DFT results

According to PET-OMat-S (machine-learned potential), Cr<sub>16</sub>CoNi (No. 12) has a shear modulus (VRH average) of 74.91 GPa, a VRH Young's modulus of 200.4 GPa, a maximum zone-centre phonon frequency ω<sub>max</sub> of the modelled cell of 320.4 cm^-1, a mixing energy relative to Cr<sub>8</sub>Co and Cr<sub>8</sub>Ni in the I4/mmm structure of 0.786 meV atom⁻¹, a VRH Poisson's ratio of 0.338 and a polycrystalline longitudinal elastic wave velocity v<sub>l</sub> of 6.338 km/s.